Simulation summary

We ran DFT-HSE06 on interstitial H near the interface of amorphous SiO2 on β-Ga2O3(-201) (5.9 Å into the amorphous SiO2 from interface 2, bonded to 1 O at charge +1, bonded to 1 Si at charge -1) (remark: one site in one model; its depth differs with its charge) and found that its total spin magnetic moment (q = +1) is 0.00 Bohr magnetons, its nearest-neighbor distance of the H atom, to O, charge state +1 is 1.034 Å and its atomic charge of H in the intrinsic atomic orbital basis, charge state +1 is 0.40 e.